HSE predicts that SrCa5V4O14 (Amm2) has a density of states N(E) averaged over approximately EF ± 0.4 eV of 0.221 states/eV per atom.

GGA-PBEsol gives the magnesium tin antimonide Mg₄SnSb (P4/mmm) (remark: doubtful) a density of states N(E) averaged over approximately EF ± 0.4 eV of 0.381 states/eV per atom.

HSE gives SnLa₄SbSe₂ (P2/m) (remark: doubtful) a density of states N(E) averaged over approximately EF ± 0.4 eV of 0.257 states/eV per atom.

SOGGA gives a neutral V_W center (next to 4 Mo and 4 Ta) in Ta-W-Mo compound TaW₄Mo₃ (Pmmm) (32 atoms per supercell) a density of states N(E) averaged over approximately EF ± 0.4 eV of 0.523 states/eV per atom.

GGA-PBEsol predicts that a neutral V_Sr center in Pd₄Sr₂Ge₃Si (P-4m2) (30 atoms per supercell) has a density of states N(E) averaged over approximately EF ± 0.4 eV of 0.525 states/eV per atom.

vdW-DF3-opt1 predicts that the Mo-Ni-Al compound MoNi₉Al₂ (P4/mmm) (remark: doubtful: the average over energy may be far from the value at the Fermi level itself, and can even change the other way) has a density of states N(E) averaged over approximately EF ± 0.4 eV of 0.683 states/eV per atom.

OFR2 predicts that the Hf-Zr-Fe-Cu compound HfZrFe₂Cu (Cc) has a density of states N(E) averaged over approximately EF ± 0.4 eV of 1.057 states/eV per atom.

LDA predicts that the tungsten molybdenum chromium nitride WMo₂CrN₄ (P3m1) has a density of states N(E) averaged over approximately EF ± 0.4 eV of 0.507 states/eV per atom.

HSE predicts that an In_Al center in Al (aluminum) (I4/mmm) (substituted fraction x = 1/36) has a density of states N(E) averaged over approximately EF ± 0.4 eV of 0.336 states/eV per atom.

AM05 predicts that the calcium magnesium copper arsenide Ca₂MgCu₃As₄ (P-4m2) has a density of states N(E) averaged over approximately EF ± 0.4 eV of 0.147 states/eV per atom.

HSE predicts that a neutral Si_Ti center (11-fold site) in Ti₅Ge₂Si (Fmmm) (32 atoms per supercell) has a density of states N(E) averaged over approximately EF ± 0.4 eV of 0.655 states/eV per atom.

r2SCAN+SOC predicts that a Sn_Ru center in titanium ruthenium aluminum nitride Ti₄RuAlN₂ (P-6m2) (substituted fraction x = 1/4) has a density of states N(E) averaged over approximately EF ± 0.4 eV of 0.504 states/eV per atom.